| formula | symmetry | theory | result |
|---|---|---|---|
| Nb7Sr6O21 | R-3 | r2SCAN | degree of current spin polarization (negative when minority-spin dominated) 0.00 %; lowest plasma frequency ωp along any direction 3.68 eV; plasma frequency maximized over polarization directions 3.76 eV; ρλ product 20.7 10⁻¹⁶ Ω m²; resistivity times electron mean free path along the axis where the product is smallest 20.2 10⁻¹⁶ Ω m²; (ρλ)_max (worst axis) 21.6 10⁻¹⁶ Ω m² |
| tetragonal lutetium lithium fluoride(112) surface | - | r2SCAN | IP 8.68 eV |
| Pt2La2O7 | Fd-3m | r2SCAN | volume 13.3 A^3/atom |
| SnMg(112) surface | P4/mmm | r2SCAN | WF 3.87 eV |
| Mo5W4 | I4/mmm | r2SCAN | modulus of elasticity in shear 142 GPa; E-modulus 368 GPa |
| cadmium oxyorthosilicate (Cd3SiO5) | P4/nmm | r2SCAN | volume 12.9 A^3/atom |
| HgMg2S3 | Fdd2 | r2SCAN | compression modulus 59 GPa |
| Cu2GeTeS2 | Imm2 | r2SCAN | volume 20.9 A^3/atom |